Calculated properties

GaTe (No. 166), two-dimensional crystal, 1 layer; HISS (remark: doubtful: this k-mesh is coarse for a metal); electron affinity 3.6 eV
ordered PdSe<sub>0.5</sub>S<sub>1.5</sub> (No. 7), two-dimensional crystal, 1 layer; r2SCAN meta-GGA; electron affinity 4.5 eV
ordered K<sub>0.6</sub>Na<sub>0.4</sub>I (No. 71), (0 1 0) slab, 3.4 Å film; DFT (PBEsol); electron affinity 1.8 eV
Al5P3As2 (Cm), (010) surface, 7.8 Å film; mBEEF; electron affinity 4.3 eV
TiCaF<sub>6</sub> (No. 12), (0 1 0) slab, 11.6 Å film; SCAN+rVV10; electron affinity 4.7 eV
BiAuCaSe<sub>3</sub> (No. 11), (1 0 0) slab, 15.1 Å film; PBEsol+D3; electron affinity 4.3 eV
GaInSTe, two-dimensional crystal; DFT (PBEsol) (remark: doubtful); electron affinity 4.4 eV
Hg<sub>2</sub>CdSeTe<sub>2</sub> (No. 36), (1 0 0) slab, 13.5 Å film; r2SCAN meta-GGA; electron affinity 4.4 eV
AgHS (No. 39), two-dimensional crystal, 1 layer; r²SCAN+rVV10; electron affinity 3.3 eV
HfAs (No. 63), (0 0 1) slab, 4.4 Å film; HSE06 hybrid DFT (remark: doubtful); electron affinity 3.9 eV
Bi<sub>5</sub>SbS<sub>2</sub>Te<sub>7</sub> (No. 8), two-dimensional crystal, 1 layer; DFT-LDA; electron affinity 4.7 eV
ordered Li<sub>3</sub>As<sub>0.5</sub>Sb<sub>0.5</sub> (No. 187), (11-20) slab, 9.0 Å film; mBEEF; electron affinity 3.0 eV
KAsF6 (C2/m), (001) surface, 12.6 Å film; HSE06 hybrid DFT; electron affinity 3.0 eV
CsHIF<sub>7</sub> (No. 2), (0 1 0) slab, 15.5 Å film; HSEsol+SOC; electron affinity 3.3 eV
Mo<sub>3</sub>W<sub>2</sub>S<sub>2</sub>Se<sub>8</sub>, substitutional Al impurity at the Mo site (AlMo) (site 3 of 3) in a sheet, 1 in 6; SCAN+rVV10; electron affinity 5.2 eV
Ca2CdO3 (Immm), (001) surface, 15.0 Å film; HISS; electron affinity 1.3 eV
MgSnSb2 (I-42d), (110) surface, 4.6 Å film; r2SCAN meta-GGA; electron affinity 4.2 eV
ZnCd<sub>5</sub>O<sub>6</sub> (No. 12), (0 1 0) slab, 14.7 Å film; HISS; electron affinity 4.0 eV
Sc<sub>2</sub>Sr<sub>2</sub>O<sub>5</sub> (No. 12), (0 1 0) slab, 8.2 Å film; r2SCAN meta-GGA; electron affinity 1.0 eV
Cd<sub>2</sub>Mg<sub>2</sub>S<sub>3</sub>Te (No. 160), (11-20) slab, 10.5 Å film; r²SCAN+rVV10; electron affinity 3.9 eV
chalcopyrite InAgSe<sub>2</sub> (No. 122), (1 1 0) slab, 10.7 Å film; DFT (PBEsol); electron affinity 4.7 eV
SiO<sub>2</sub>, (10-11) slab, about 14 Å thick; r2SCAN meta-GGA; electron affinity 4.3 eV
KBaSb (F-43m), (110) surface, 11.5 Å film; HISS; electron affinity 2.0 eV
ordered Mg<sub>0.4</sub>Zn<sub>0.6</sub>Te (No. 119), (1 0 0) slab, 4.4 Å film; DFT (PBEsol); electron affinity 3.2 eV